Simulation summary

Formula, Symmetry, Case, Functional, Result
cubic AgAlCuSc, #216, "cadmium on the aluminum site, 1 in 8", DFT (r2SCAN), density of states within about 0.4 eV of the Fermi level 0.404 states/eV per atom
tetragonal Pt6RhRu, #123, "neutral ruthenium vacancy defect, 32-atom cell", DFT (r2SCAN), density of states within about 0.4 eV of the Fermi level 1.452 states/eV per atom
triclinic CrRh2Se4, #2, -, DFT (PBEsol), density of states within about 0.4 eV of the Fermi level 0.554 states/eV per atom; largest spin moment on one atom 2.506 μB
monoclinic O6ScSr2Ti, #12, "neutral antisite scandium on the strontium sublattice, 30-atom cell", DFT (r2SCAN), density of states within about 0.4 eV of the Fermi level 0.348 states/eV per atom; spin polarisation near the Fermi level -32.65 %; net spin moment of the cell 1.994 μB; largest spin moment on one atom 0.436 μB